Simulation summary

Ti2CuMnO6 (R3, no. 146) was studied in DFT-PBEsol, where its formation energy equals -2.3 eV/atom.

CrWTe4 (P-6m2, no. 187) (+2.4% biaxial strain in the (0001) plane, other dimensions held) was studied in rev-vdW-DF2, where its average distance from each atom to its closest neighbor equals 2.733 Å, its shortest W nearest-neighbour distance equals 2.763 Å and its maximum first-shell W–neighbour separation r_max equals 2.763 Å.

Within DFT-PBE, NbTa2HfN4 (P3m1, no. 156) is found to have a formation energy of -0.9 eV/atom.

Within PET-OMAD-S (machine-learned potential), Ti2NF2Cl (Pmmm, no. 47) is found to have a V/N of 13 Å3/atom.

Within DFT-PBE, ZnCdTe2 (R3m, no. 160) (+1% biaxial strain in the (0001) plane) is found to have a reciprocal of the direction-averaged inverse hole effective mass of 0.163 m_0, a strain energy of 1.377 meV/atom and an average in-plane normal stress (+ tensile, − compressive) of 0.685 GPa.

hexagonal Nb5Si3 was studied in DFT-r2SCAN (remark: doubtful: it includes the strain energy of another functional's geometry), where its formation energy equals -0.6 eV/atom. Measurements on Nb5Si3 (I4/mcm) find a formation enthalpy of -485.3 kJ/mol (298 K).

Within DFT-r2SCAN, Al2YLaO6 (R32, no. 155) is found to have a conduction-band effective mass of 1.27 m_0.

Within DFT-PBEsol, MnTe (P63/mmc) (at 2 GPa) is found to have an average Fermi velocity of 3.013 10⁵ m/s and a largest local magnetic moment (spin contribution) of 3.561 Bohr magnetons. When MnTe (NiAs type, P63/mmc) at ambient pressure is measured, the ordered moment is 5 μB (for Mn).

GaSc5YN7 (Cm, no. 8) was studied in WC, where its theoretical Eg (direct) equals 0.948 eV.

HgCdTe2 (R3m, no. 160) was studied in DFT-PBEsol, where its V/N equals 34 Å3/atom.

hexagonal close-packed Rh (+0.5% uniaxial strain along [0001]) was studied in GFN1-xTB (tight binding), where its strain energy equals 0.082 meV/atom and its uniaxial stress (+ tensile, − compressive) equals 0.642 GPa.

Mo2WReO12 (I4mm, no. 107) (+2.4% uniaxial strain along [001]) was studied in DFT-PBEsol, where its a equals 7.482 Å, its cell parameter along the c axis equals 7.955 Å, its ρ_calc equals 5.623 g/cm^3, its average distance from each atom to its closest neighbor equals 1.812 Å, its shortest O nearest-neighbour distance equals 1.728 Å and its maximum first-shell O–neighbour separation r_max equals 1.908 Å.

Within MACE-MPA-0+D3(BJ) (machine-learned potential), CuGaI4 (P2/m) is found to have a formation energy of -0.6 eV/atom.

delta′-NbN (P63/mmc, no. 194) was studied in DFT-PBE (remark: doubtful), where its average Fermi velocity equals 4.012 10⁵ m/s.

Within PET-OMat-S (machine-learned potential), AgS4Cl (I41/amd, no. 141) is found to have a formation energy of 0.2 eV/atom.

BiLi2SbO6 (R3, no. 146) (+1.6% biaxial strain in the (0001) plane) was studied in DFT (LDA) (remark: doubtful), where its reciprocal of the direction-averaged inverse hole effective mass equals 3.228 m_0.